First-principles data

Task: estimate the r2SCAN+rVV10 on rescaled r2SCAN geometries result for O at a vacancy trap on the Zr sublattice of ZrC (zirconium(IV) carbide) (Fm-3m) (O with 5 Zr in its first shell, host C relaxed away from lattice positions, Zr vacancy formation included, H2O dissociating into dissolved O and free H2, elemental Zr reference) (remark: not checked against measurements).
Answer: energy of solution ΔE_sol (ZPE not included) 4.92 eV and ΔE_sol (with r2SCAN ZPE correction) 4.68 eV

Q: What does RPBE on r2SCAN geometries give for an antimony substitutional on titanium (Sb(Ti)) in Ti5Si3 (pentatitanium trisilicide) (P63/mcm) (lowest-energy inequivalent site, rich limits bounded by the elemental phases or spontaneous vacancy formation, competing compounds not considered) (remark: not checked against measurements)?
A: The dissolution energy of Sb from bulk Sb (Ti-rich) is 2.71 eV and the dissolution energy of Sb from bulk Sb (Si-rich) is 1.51 eV.